Calculated properties

crystal	symmetry	system	functional	result
cubic AlAs	-	-1.5% uniaxial strain parallel to [110]	LAK	strain energy E_s 2.095 meV atom⁻¹; uniaxial normal stress (compression negative) -1.906 GPa
antiperovskite SnSr₃O	Pm3̄m	-1.6% uniaxial strain parallel to [001]	AM05	strain energy E_s 1.912 meV atom⁻¹; uniaxial normal stress (compression negative) -1.428 GPa
BeS	P-3m1	-1% biaxial strain in the (0001) plane	PBEsol+D3(BJ)	strain energy E_s 2.151 meV atom⁻¹; mean in-plane stress σ_∥ (positive = tensile) -2.336 GPa
Mg3ZnSeTe3	Cm	+0.75% biaxial strain in the (100) plane	PET-OMAD-S (machine-learned potential)	strain energy E_s 0.751 meV atom⁻¹; mean in-plane stress σ_∥ (positive = tensile) 0.520 GPa
cubic ZnTe	-	shear strain of +1.5% between the [001] and [110] directions	r2SCAN	strain energy E_s 0.676 meV atom⁻¹; shear stress τ 0.505 GPa
Rb2K2BeAsP	R3m	-3% uniaxial strain along [11-20]	r2SCAN+D4	strain energy E_s 2.492 meV atom⁻¹; uniaxial normal stress (compression negative) -0.760 GPa
Ag₃Ti	P6₃/mmc	biaxial ε_∥ = +1%, (0001) plane	MACE-MPA-0 (machine-learned potential)	strain energy E_s 1.657 meV atom⁻¹; mean in-plane stress σ_∥ (positive = tensile) 1.472 GPa
Pb₃BaO₄	I4mm	-0.75% uniaxial strain parallel to [100]	PBEsol	strain energy E_s 0.297 meV atom⁻¹; uniaxial normal stress (compression negative) -0.619 GPa
Ga₂Cu₂Se₃Te	C2	shear strain of +3.6% between the [100] and [010] directions	LDA	strain energy E_s 3.890 meV atom⁻¹; shear stress τ 1.544 GPa
TiZn₆O₈	Fm3̄m	+0.75% uniaxial strain parallel to [111]	PBEsol	strain energy E_s 0.321 meV atom⁻¹; uniaxial normal stress (compression negative) 1.335 GPa
TiSiC2	P63mc	-3% biaxial strain in the (10-10) plane	r2SCAN	strain energy E_s 24.34 meV atom⁻¹; mean in-plane stress σ_∥ (positive = tensile) -11.20 GPa
Mg₂SeTe	R3̄m	biaxial ε_∥ = -2.4%, (0001) plane	r2SCAN	strain energy E_s 11.12 meV atom⁻¹; mean in-plane stress σ_∥ (positive = tensile) -3.292 GPa
Pt₂SnHfSe₈	P2/m	+1.2% uniaxial strain parallel to [100]	r2SCAN+D3(BJ)	strain energy E_s 1.039 meV atom⁻¹; uniaxial normal stress (compression negative) 1.180 GPa
SnB2TiS6	R-3	+1% biaxial strain in the (0001) plane	LDA	strain energy E_s 1.237 meV atom⁻¹; mean in-plane stress σ_∥ (positive = tensile) 1.170 GPa
TiHfN₂O	I4mm	(110) plane strained biaxially by +1.6%, remaining dimensions unchanged	r2SCAN	strain energy E_s 10.42 meV atom⁻¹; mean in-plane stress σ_∥ (positive = tensile) 6.445 GPa
TaTe₄	P4/mcc	shear strain of +1.12% between the [110] and [001] directions	HSE06	strain energy E_s 0.177 meV atom⁻¹; shear stress τ 0.171 GPa